Calculated properties

Task: estimate the HSE result for tetragonal ordered Ba₀.₅Ca₁.₅Zn (P4mm).
Answer: VRH shear modulus G 14.44 GPa, Hill-averaged Young's modulus 35.01 GPa, elastic constant C11 44.99 GPa, elastic constant C12 5.31 GPa, elastic constant C13 12.21 GPa and elastic constant C33 33.15 GPa

Q: What does PET-MAD-S 1.6 (machine-learned potential) give for monoclinic Au₂Te₂Se (C2/m)?
A: The VRH shear modulus G is 27.35 GPa, the Hill-averaged Young's modulus is 73.14 GPa, the ν (Hill average) is 0.337, the longitudinal wave velocity of the polycrystalline aggregate is 3.317 km s⁻¹, the transverse elastic wave velocity in the polycrystal is 1.644 km s⁻¹ and the ΘD (elastic) is 190.7 K.

Q: What does PET-OMat-S (machine-learned potential) give for Cu2CdSiSSe3 (Cm)?
A: The VRH shear modulus G is 24.63 GPa, the Hill-averaged Young's modulus is 65.36 GPa, the highest Gamma-point phonon wavenumber of the calculated cell is 440.2 cm⁻¹, the ν (Hill average) is 0.327, the longitudinal wave velocity of the polycrystalline aggregate is 4.357 km s⁻¹ and the transverse elastic wave velocity in the polycrystal is 2.211 km s⁻¹.

Q: What does MACE-MPA-0 (machine-learned potential) give for hexagonal NbVP (P-62m)?
A: The VRH shear modulus G is 120.8 GPa, the Hill-averaged Young's modulus is 312.8 GPa, the elastic constant C11 is 402.2 GPa, the elastic constant C12 is 155.9 GPa, the elastic constant C13 is 203.5 GPa and the elastic constant C33 is 356.4 GPa.

Q: What does PET-OMat-S (machine-learned potential) give for MgHg2ZnTeS3 (Cm)?
A: The VRH shear modulus G is 18.04 GPa, the Hill-averaged Young's modulus is 48.12 GPa, the highest Gamma-point phonon wavenumber of the calculated cell is 319.4 cm⁻¹, the enthalpy of mixing ΔH_mix from the I-42m end members MgHg₂ZnS₄ and MgHg₂ZnTe₄ is 22.04 meV atom⁻¹, the ν (Hill average) is 0.334 and the longitudinal wave velocity of the polycrystalline aggregate is 3.590 km s⁻¹.

Q: What does SevenNet-0 (machine-learned potential) give for rhombohedral LiCo₂IO₆ (R3) (remark: doubtful: it relaxed to a cell whose proportions differ from the given one's by over 8%)?
A: The VRH shear modulus G is 24.02 GPa, the Hill-averaged Young's modulus is 65.29 GPa, the elastic constant C11 is 147.3 GPa, the elastic constant C12 is 72.24 GPa, the elastic constant C13 is 33.08 GPa and the elastic constant C33 is 132.0 GPa.

Task: estimate the MACE-MPA-0 (machine-learned potential) result for tetragonal Ir₃ZnGa₂ (P4/mmm).
Answer: VRH shear modulus G 75.04 GPa, Hill-averaged Young's modulus 203.1 GPa, elastic constant C11 309.7 GPa, elastic constant C12 197.6 GPa, elastic constant C13 193.2 GPa and elastic constant C33 293.7 GPa

Task: estimate the PET-MAD-S 1.6 (machine-learned potential) result for CuPdAg4 (C2/m).
Answer: VRH shear modulus G 42.38 GPa, Hill-averaged Young's modulus 111.8 GPa, ν (Hill average) 0.320, longitudinal wave velocity of the polycrystalline aggregate 3.925 km s⁻¹, transverse elastic wave velocity in the polycrystal 2.022 km s⁻¹ and ΘD (elastic) 267.2 K